According to DFT-r2SCAN, monoclinic AsSAt (space group P21/m) has a crystallographic density D_x of 5.372 g/cm³, a mean NN distance of 2.531 Å, a unit cell dimension a of 6.818 Å, a unit-cell edge length b of 3.944 Å, a lattice parameter c of 7.302 Å and an angle between the a and c axes of the conventional cell of 93.51 °.

At the DFT-HSE06 level, trigonal Ge3Si2C (space group P3m1) (under biaxial strain of -1% in the (10-10) plane) shows a computed band gap of 0.00 eV.